[HSE06] gallium aluminum bismuth arsenide (Ga8Al7BiAs16) (I-42m, #121): density = 4.72 g/cm3, energy relative to competing phases = 55 meV/atom
[r2SCAN] lithium tungsten indium phosphide (LiWIn26P26) (Cm, #8): density = 4.81 g/cm3, energy relative to competing phases = 110 meV/atom, cohesive energy of the solid = 3.23 eV/atom
[r2SCAN] NbRh3 intermetallic (Pm-3m, #221): density = 11.54 g/cm3, energy relative to competing phases = 7 meV/atom, cohesive energy of the solid = 6.26 eV/atom, DOS at the Fermi level = 0.50 per eV per atom
[r2SCAN+rVV10] cadmium selenide (CdSe2) (Pnnm, #58): density = 5.96 g/cm3, energy relative to competing phases = 60 meV/atom, cohesive energy of the solid = 2.66 eV/atom
[r2SCAN] AgCd8 (I4/mmm): density = 8.88 g/cm3, energy relative to competing phases = 40 meV/atom, cohesive energy of the solid = 1.25 eV/atom, DOS at the Fermi level = 0.35 per eV per atom
[r2SCAN+rVV10] lutetium bismuth sulfide (LuBiS3) (C2/m, #12): density = 6.32 g/cm3, cohesive energy of the solid = 4.60 eV/atom
[r2SCAN] lanthanum cobalt boride (La2Co14B) (P42/mnm, #136): density = 8.33 g/cm3, energy relative to competing phases = 31 meV/atom, cohesive energy of the solid = 4.77 eV/atom, DOS at the Fermi level = 0.82 per eV per atom
[r2SCAN] actinium rhodium oxide (AcRhO3) (Pnma, #62): density = 9.56 g/cm3, energy relative to competing phases = -81 meV/atom, cohesive energy of the solid = 5.84 eV/atom